Computed values

Q: What does AM05 give for post-aragonite CaCO3 [Pmmn]?
A: The calculated band gap is 4.27 eV.

Experiment gives YTaO4 (phase not stated) an optical gap of 5.2 eV (luminescence excitation spectrum).
Q: What does PBE0@PBE give for yttrium tantalate (YTaO4) [#115]?
A: The calculated band gap is 5.07 eV.

Task: estimate the HSE06 result for SrCaS2O8 [#148] (+0.8% uniaxial strain along [0001]).
Answer: calculated band gap 8.04 eV

Q: What does DD-PBE0 give for C5H11NO2 [#14] (at 6 GPa)?
A: The calculated band gap is 9.32 eV.

Task: estimate the HSEsol result for CH3Br [#14].
Answer: calculated band gap 5.54 eV

Experiment gives unstrained MgTiO3 (R-3) a band gap of 3.7 eV (298 K).
Q: What does HSE06 give for geikielite (magnesium metatitanate) [#148] (-1.5% uniaxial strain along [0001])?
A: The calculated band gap is 5.35 eV.

Q: What does HSE06 give for ZnCd3STe3 [P3m1]?
A: The calculated band gap is 0.89 eV.

Task: estimate the HSE06 result for Ti2RuNi2Ag5 [#123].
Answer: calculated band gap 0.00 eV